Computed values

[PET-MAD-S 1.6+D3(BJ) (machine-learned potential)] HfZrS4 [P2/m]: highest zone-center phonon frequency of the computed cell = 343.0 1/cm, energy relative to the composition-weighted average of HfS2 and ZrS2 in their R-3m forms = -1.001 meV atom⁻¹
[PET-OMAD-S (machine-learned potential)] W2PbP [No. 35]: highest zone-center phonon frequency of the computed cell = 347.4 1/cm
[r²SCAN] MgTe [F-43m]: highest zone-center phonon frequency of the computed cell = 238.1 1/cm
[r²SCAN] Ti3RuCd2 [P4/mmm] (remark: doubtful): highest zone-center phonon frequency of the computed cell = 289.4 1/cm
[r²SCAN] Cd3HgSe4 [Cm]: highest zone-center phonon frequency of the computed cell = 182.4 1/cm, energy relative to the composition-weighted average of CdSe and HgSe in their P63mc forms = 2.847 meV atom⁻¹
[r²SCAN] TaNbNi2Ga2 [No. 115]: highest zone-center phonon frequency of the computed cell = 281.8 1/cm, energy relative to the composition-weighted average of TaNiGa and NbNiGa in their F-43m forms = -0.225 meV atom⁻¹
[HISS] chalcopyrite MgSnP2: highest zone-center phonon frequency of the computed cell = 377.9 1/cm
[PET-OMat-S (machine-learned potential)] RbAu3Ge [No. 160]: highest zone-center phonon frequency of the computed cell = 196.6 1/cm
[HSE06] BaSrBiSbO6 [Cm]: highest zone-center phonon frequency of the computed cell = 695.4 1/cm
[HSE06] Pt4Al3GaGe4 [No. 215]: highest zone-center phonon frequency of the computed cell = 271.9 1/cm, energy relative to the composition-weighted average of PtGaGe and PtAlGe in their F-43m forms = -0.693 meV atom⁻¹
[HSE06] Ag2InAlS2Se2 [No. 5]: highest zone-center phonon frequency of the computed cell = 424.4 1/cm
[HSE06] Ba2Sr2Ti2Se5S3 [No. 1]: highest zone-center phonon frequency of the computed cell = 463.3 1/cm, energy relative to the composition-weighted average of BaSrTiS4 and BaSrTiSe4 in their P21/m forms = -0.405 meV atom⁻¹
[PBEsol] SnSi3 [Pmn21]: highest zone-center phonon frequency of the computed cell = 480.4 1/cm
[PBEsol] Ba4Pd3PtTe4 [No. 5]: highest zone-center phonon frequency of the computed cell = 173.4 1/cm, energy relative to the composition-weighted average of BaPdTe and BaPtTe in their I41md forms = 0.634 meV atom⁻¹
[MACE-MPA-0 (machine-learned potential)] HfRu2Ga [No. 71]: highest zone-center phonon frequency of the computed cell = 206.3 1/cm
[r²SCAN] Pd2Cl3F5 [No. 8]: highest zone-center phonon frequency of the computed cell = 642.6 1/cm, energy relative to the composition-weighted average of PdF4 and PdCl4 in their I41md forms = 15.71 meV atom⁻¹